With HSE06 hybrid DFT, we obtain for the complex formed by a missing hafnium atom and a silicon-on-hafnium antisite in hafnon (hafnium silicate) (charge -1, spin 1/2, about C1 symmetry, nucleus: Hf with 8 O at 2.10 to 2.26 Å, 4.55 Å from the atom with the most spin) (remark: the isotropic part lacks core polarization) a ¹⁷⁷Hf A-tensor eigenvalue of smallest magnitude of -1.24 MHz, a ¹⁷⁷Hf principal hyperfine coupling constant (middle by magnitude) of -1.33 MHz and a ¹⁷⁷Hf principal hyperfine coupling constant (largest in magnitude) of -1.42 MHz.

Calculations on the complex formed by sulfur at the oxygen position and fluorine at the oxygen position in baddeleyite-type hafnium oxide (charge 0, spin 1/2, on the O site with 3 Hf at a mean 2.08 Å and the O site with 3 Hf at a mean 2.08 Å, about C1 symmetry, nucleus: Hf with 7 O at 2.05 to 2.27 Å, 3.49 Å from the atom with the most spin) with HSE06 hybrid DFT (remark: hardly checked against measurements for such a metal; this charge is never the stable one; the orbital term is left out, and may be large; the isotropic part lacks core polarization) yield a ¹⁷⁷Hf A-tensor eigenvalue of smallest magnitude of 9.21 MHz, a ¹⁷⁷Hf principal hyperfine coupling constant (middle by magnitude) of 10.1 MHz and a ¹⁷⁷Hf principal hyperfine coupling constant (largest in magnitude) of 10.5 MHz.

With HSE06 hybrid DFT, we obtain for the complex formed by hafnium at the aluminum position and carbon at the oxygen position in corundum (alumina) (charge 0, spin 1/2, about C1 symmetry, nucleus: Hf with 5 O at 1.99 to 2.15 Å and 1 C at 2.05 Å, part of the defect, 2.05 Å from the atom with the most spin) (remark: the isotropic part lacks core polarization) a ¹⁷⁷Hf A-tensor eigenvalue of smallest magnitude of 194 MHz, a ¹⁷⁷Hf principal hyperfine coupling constant (middle by magnitude) of 195 MHz and a ¹⁷⁷Hf principal hyperfine coupling constant (largest in magnitude) of 255 MHz.

With HSE06 hybrid DFT, we obtain for the complex formed by tungsten at the hafnium position and gallium at the hafnium position in HZO (space group Pc) (polar orthorhombic phase, Hf and Zr in alternate (001) planes, charge -1, spin 1, about C1 symmetry, nucleus: Hf with 7 O at 2.04 to 2.26 Å, 3.53 Å from the atom with the most spin) (remark: hardly checked against measurements for such a metal; the isotropic part lacks core polarization) a ¹⁷⁷Hf A-tensor eigenvalue of smallest magnitude of 4.03 MHz, a ¹⁷⁷Hf principal hyperfine coupling constant (middle by magnitude) of 4.22 MHz and a ¹⁷⁷Hf principal hyperfine coupling constant (largest in magnitude) of 4.92 MHz.